Be2NiFeO4 (space group P-3m1) | r2SCAN+U | G-modulus 100 GPa | Young's modulus E 254 GPa